First-principles data

monoclinic zirconia, tungsten-on-zirconium substitution, overall spin moment 1 μB when the defect charge is +1, 2 μB when it is 0 by HSE06 + one-dimensional multiphonon theory (remark: other routes probably dominate; such values missed their lab check badly, and real capture can be far faster) => direct multiphonon capture cross-section at 300 K (electron capture at charge +1) 4.1e-16 cm², direct multiphonon capture cross-section at 150 K (electron capture at charge +1) 5e-16 cm², direct multiphonon capture cross-section at 450 K (electron capture at charge +1) 4.9e-16 cm², direct multiphonon capture coefficient at 300 K (electron capture at charge +1) 2.8e-09 cm³/s, activation energy of the capture cross-section near 300 K (electron capture at charge +1) 0.01 eV
free pair of neutral helium and technetium atoms, lowest electronic state obtained, classical binary collision, repulsive part of the potential only, technetium on helium at rest, incident energy in the lab frame by scalar-relativistic r2SCAN (remark: not checked against measurements) => nuclear stopping cross section (at 2546 eV) 299 eV Å², nuclear stopping cross section (at 7638 eV) 462 eV Å², nuclear stopping cross section (at 25461 eV) 631 eV Å², nuclear stopping cross section (at 76383 eV) 662 eV Å²